At the r2SCAN+rVV10 level, Tl$_{4}$TeCl$_{2}$ [I$\bar{4}$2d] shows a quadrupole coupling size (Cl) of 2.04 MHz and a highest NQR line (Cl) of 1.15 MHz.
At the r²SCAN level, Ru$_{2}$MgLa$_{6}$ [C2/m] shows a quadrupole coupling size (Ru) of 225 MHz and a highest NQR line (Ru) of 67.5 MHz.
At the r²SCAN level, Al$_{2}$Pd$_{7}$Zr [I4/mmm] shows a quadrupole coupling size (Al) of 0.992 MHz and a highest NQR line (Al) of 0.297 MHz.
At the r2SCAN+rVV10 level, C$_{24}$H$_{18}$Cl$_{2}$N$_{4}$O$_{2}$ [P$\bar{1}$] shows a quadrupole coupling size (Cl) of 3.99 MHz and a highest NQR line (Cl) of 2.04 MHz.